First-principles data

monoclinic HfO2 in P21/c, Si on Hf's site next to Si on Hf's site, in its lowest form at each charge / DD-r2SCAN (remark: not checked against measurements) / transition level ε(+/0) measured from the VBM 1.32 eV / pressure coefficient of the (+1/0) charge transition level with respect to the valence band edge 4 meV/GPa / pressure coefficient of EC − ε(+1/0) 4 meV/GPa
Al2SiO5/GaN(0001) interface with a nearby oxygen vacancy, 0.8 Å into the amorphous Al2SiO5 from interface 1, the Ga face, (0001), of GaN against Al2SiO5 / HSE06 (remark: one site in one model; shallow levels aren't counted; a lower structure may be missing) / most stable defect charge state with the Fermi energy at the valence-band maximum of GaN 2 e / stable charge state for the Fermi level at the GaN conduction band minimum 0.00 e
TiAl3 (titanium trialuminide) in I4/mmm, niobium dopant on a titanium site (Nb_Ti), rich limits set by the pure elements or spontaneous vacancies, ignoring other compounds / RPBE on r2SCAN geometries (remark: not checked against measurements) / Nb impurity formation energy in the Ti-rich limit, referenced to bulk Nb -0.13 eV / Nb impurity formation energy in the Al-rich limit, referenced to bulk Nb -1.68 eV
amorphous Ga-Zn mixed oxide with a molar Ga-to-Zn ratio of 1:2, O atom (neighbours Zn at 1.88 Å (which has 4 O), Zn at 1.89 Å (3 O), Zn at 1.91 Å (4 O); 3.21 Å from the defect) at an O vacancy (charge 0; the missing O was bonded to 1 Ga and 3 Zn; nearest metals Zn at 1.6 Å, Zn at 1.7 Å, Ga at 1.8 Å, Zn at 2.3 Å and Zn at 3.5 Å) / LAK ΔSCF on r2SCAN geometries (remark: not checked against measurements; a learned potential made the glass) / ΔBE(O 1s) relative to the O mean in the defect-free film -0.73 eV
amorphous SiO2 with 4.1 OH per nm², C atom (in a molecule with no bond to the surface; bonded to H, 2 C and Hf; one of 8 alike) of intact adsorbed Hf(MeCp)2Me(OMe), coverage 0.69 per nm² / r2SCAN ΔSCF on r2SCAN+rVV10 geometries (remark: not checked against measurements; one small patch, and a learned potential made the glass; the surface is metastable, as it has a lower form) / core-level C 1s binding-energy shift (relative to C bonded to H, 2 C and Hf in gaseous Hf(MeCp)2Me(OMe), a mean over 8 such atoms) 0.21 eV / initial-state part of the C 1s shift (relative to C bonded to H, 2 C and Hf in gaseous Hf(MeCp)2Me(OMe), a mean over 8 such atoms) 0.85 eV / final-state (screening) part of the C 1s shift (relative to C bonded to H, 2 C and Hf in gaseous Hf(MeCp)2Me(OMe), a mean over 8 such atoms) -0.64 eV
Al diffusion along the Σ3 (110) twist grain boundary in bcc Mo / r²SCAN (remark: this method missed its lab check) / Em of the substitutional Al–Mo vacancy pair along [1-12] 1.38 eV / Em of the substitutional Al–Mo vacancy pair along [1-1-1] 1.13 eV
GaN(10-10) with 6.1 × 10¹⁴ NH2 cm⁻² replaced by F, starting from one NH2 per top Ga and one H per top N, 0.99 nm² cell / r2SCAN+rVV10 (remark: from a provisional projection) / F-Ga ICOHP (avg.), added F attached to 1 Ga -7.03 eV / mean F-Ga bond order (ICOBI) for added F bonded to 1 Ga 0.65
hydroxylated monoclinic ZrO2(-111) slab carrying 4.5 bridging OH groups per square nanometer, band of the bend of OH bonded to Hf and two Zr (the lower in wavenumber of 2 such; one mode per cell) at the reacting site before the step O-HfCl3* + H2O → O-HfCl2(OH)* + HCl (earlier: HfCl4 binds at O-H and loses Cl as HCl), 1.3 nm² cell / PBEsol (remark: not checked against measurements) / surface-normal component of the infrared intensity per cell 14 km/mol